crystal, system, functional, remark, "per-atom atomisation energy of the adsorbed cluster into gas-phase atoms, leaving the clean slab [eV]"
"a 2-atom Mo cluster on Si(100)-(2×1), with one OH and one H on each dimer, and every OH on the same side of the row", "lowest form found, including any reaction with the surface", HSE06+D3(BJ)//r2SCAN+rVV10, "the same calculation in r2SCAN+rVV10 missed its lab check; an atom lies within the surface; it reacts with the surface, and a lower structure may well be missing", 3.33